orthorhombic ordered Ge₀.₅Si₀.₅O₂ (Cmmm)
functional: SevenNet-l3i5 (machine-learned potential)
volume: 8.8 Å³/atom

cubic MnTiF₆ (Fm3̄m)
functional: HSE06 hybrid DFT
volume: 15.7 Å³/atom

rhombohedral LaPdCuZn (R3m)
functional: PET-OMat-S (machine-learned potential)
volume: 20.4 Å³/atom

cubic ZrPt₃B (Pm3̄m)
functional: GAM
volume: 15.4 Å³/atom

trigonal ZrPtS₃Te (P3m1), biaxially strained by +1% in the (0001) plane
functional: HSE06+D3(BJ)
volume: 21.6 Å³/atom

monoclinic ordered Sn₀.₄Ge₀.₆S₀.₄Te₀.₆ (Cm)
functional: DFT (PBEsol)
volume: 25.3 Å³/atom

cubic TiCoRhCu (F4̄3m)
functional: r2SCAN meta-GGA
volume: 12.9 Å³/atom

orthorhombic ordered TiW₀.₅Mo₀.₅SSe₃ (Pmm2)
functional: r²SCAN+D3(BJ)
volume: 20.5 Å³/atom

tetragonal Fe₂Pd₃Cu (P4/mmm)
functional: DFT (PBEsol)
volume: 13.2 Å³/atom

trigonal CdSn₂Se₃ (P3̄m1)
functional: r2SCAN meta-GGA
volume: 25.9 Å³/atom

Rb2CuBi (Cmcm)
functional: PET-OMat-S (machine-learned potential)
volume: 39.0 Å³/atom

rhombohedral H₃OI (R3m)
functional: rVV10
remark: doubtful: it relaxed to a cell whose proportions differ from the given one's by over 8%
volume: 16.1 Å³/atom